First-principles data

formula  symmetry  functional  result
La4IrPtI2  P2/m  r2SCAN+rVV10  interband imaginary permittivity ε″ at 3 eV 6.1; interband imaginary permittivity ε″ at 5 eV 8.0
orthorhombic Zn2Ga8Sn  Cmmm, no. 65  r²SCAN  interband imaginary permittivity ε″ at 3 eV 13; interband imaginary permittivity ε″ at 5 eV 3.2
hexagonal Sc3Pd5Ag  P63/mcm, no. 193  r²SCAN  interband imaginary permittivity ε″ at 0.5 eV 73; interband imaginary permittivity ε″ at 0.75 eV 27; interband imaginary permittivity ε″ at 1 eV 14; interband imaginary permittivity ε″ at 1.25 eV 9.9; interband imaginary permittivity ε″ at 1.5 eV 9.1; interband imaginary permittivity ε″ at 2 eV 12
tetragonal Ni2RhZnN  P4/mmm, no. 123  r²SCAN  interband imaginary permittivity ε″ at 0.5 eV 21; interband imaginary permittivity ε″ at 0.75 eV 41; interband imaginary permittivity ε″ at 1 eV 24; interband imaginary permittivity ε″ at 1.25 eV 23; interband imaginary permittivity ε″ at 1.5 eV 14; interband imaginary permittivity ε″ at 2 eV 13
orthorhombic MgRuB4  Pbam, no. 55  r²SCAN  interband imaginary permittivity ε″ at 3 eV 11; interband imaginary permittivity ε″ at 5 eV 11
GaNb2Te4  C2/m  r2SCAN+rVV10  interband imaginary permittivity ε″ at 3 eV 16; interband imaginary permittivity ε″ at 5 eV 12
cubic As  Im-3m, no. 229  r²SCAN  interband imaginary permittivity ε″ at 3 eV 15; interband imaginary permittivity ε″ at 5 eV 2.1
rhombohedral HfP  R3m, no. 160  r²SCAN  interband imaginary permittivity ε″ at 0.5 eV 19; interband imaginary permittivity ε″ at 0.75 eV 42; interband imaginary permittivity ε″ at 1 eV 45; interband imaginary permittivity ε″ at 1.25 eV 32; interband imaginary permittivity ε″ at 1.5 eV 24; interband imaginary permittivity ε″ at 2 eV 21
Ti2NiZn  P4/mmm  r²SCAN  interband imaginary permittivity ε″ at 0.5 eV 55; interband imaginary permittivity ε″ at 0.75 eV 38; interband imaginary permittivity ε″ at 1 eV 36; interband imaginary permittivity ε″ at 1.25 eV 32; interband imaginary permittivity ε″ at 1.5 eV 20; interband imaginary permittivity ε″ at 2 eV 18
rhombohedral La2BiTe  R-3m, no. 166  r2SCAN+rVV10  interband imaginary permittivity ε″ at 3 eV 9.6; interband imaginary permittivity ε″ at 5 eV 11
Mg5Ag  Cm  r²SCAN  interband imaginary permittivity ε″ at 3 eV 3.0; interband imaginary permittivity ε″ at 5 eV 0.74
tetragonal YSc2Rh3  P4/mmm, no. 123  r²SCAN  interband imaginary permittivity ε″ at 3 eV 7.0; interband imaginary permittivity ε″ at 5 eV 12
cubic ScHfCoRu  F-43m, no. 216  r²SCAN  interband imaginary permittivity ε″ at 3 eV 17; interband imaginary permittivity ε″ at 5 eV 12
Y4RuPd2  R-3m  r²SCAN  interband imaginary permittivity ε″ at 3 eV 7.7; interband imaginary permittivity ε″ at 5 eV 8.1
hexagonal Y3Rh9Zn3Si2  P-62m, no. 189  r²SCAN  interband imaginary permittivity ε″ at 0.5 eV 108; interband imaginary permittivity ε″ at 0.75 eV 52; interband imaginary permittivity ε″ at 1 eV 34; interband imaginary permittivity ε″ at 1.25 eV 28; interband imaginary permittivity ε″ at 1.5 eV 19; interband imaginary permittivity ε″ at 2 eV 21
tetragonal Ta2MoPt  P4/mmm, no. 123  r²SCAN  interband imaginary permittivity ε″ at 0.5 eV 58; interband imaginary permittivity ε″ at 0.75 eV 28; interband imaginary permittivity ε″ at 1 eV 21; interband imaginary permittivity ε″ at 1.25 eV 17; interband imaginary permittivity ε″ at 1.5 eV 26; interband imaginary permittivity ε″ at 2 eV 48
orthorhombic Zr3P  Pnma, no. 62  r²SCAN  interband imaginary permittivity ε″ at 0.5 eV 54; interband imaginary permittivity ε″ at 0.75 eV 41; interband imaginary permittivity ε″ at 1 eV 34; interband imaginary permittivity ε″ at 1.25 eV 33; interband imaginary permittivity ε″ at 1.5 eV 29; interband imaginary permittivity ε″ at 2 eV 23
Ni2Pd  I4/mmm  r²SCAN  interband imaginary permittivity ε″ at 0.5 eV 90; interband imaginary permittivity ε″ at 0.75 eV 58; interband imaginary permittivity ε″ at 1 eV 39; interband imaginary permittivity ε″ at 1.25 eV 36; interband imaginary permittivity ε″ at 1.5 eV 32; interband imaginary permittivity ε″ at 2 eV 15
trigonal Ru2Rh2Pt  P-3m1, no. 164  r²SCAN  interband imaginary permittivity ε″ at 3 eV 23; interband imaginary permittivity ε″ at 5 eV 5.3
bcc Pd  -  r²SCAN  interband imaginary permittivity ε″ at 3 eV 9.4; interband imaginary permittivity ε″ at 5 eV 4.9
tetragonal LaYB12  P4/mmm, no. 123  r²SCAN  interband imaginary permittivity ε″ at 3 eV 6.1; interband imaginary permittivity ε″ at 5 eV 9.4
hexagonal Y2CBi  P63/mmc, no. 194  r²SCAN  interband imaginary permittivity ε″ at 0.5 eV 24; interband imaginary permittivity ε″ at 0.75 eV 28; interband imaginary permittivity ε″ at 1 eV 25; interband imaginary permittivity ε″ at 1.25 eV 10; interband imaginary permittivity ε″ at 1.5 eV 11; interband imaginary permittivity ε″ at 2 eV 14
rhombohedral Ca2Ni6SiB  R-3m, no. 166  r²SCAN  interband imaginary permittivity ε″ at 3 eV 8.8; interband imaginary permittivity ε″ at 5 eV 4.8
trigonal HfNbSnB  P-3m1, no. 164  r²SCAN  interband imaginary permittivity ε″ at 3 eV 17; interband imaginary permittivity ε″ at 5 eV 11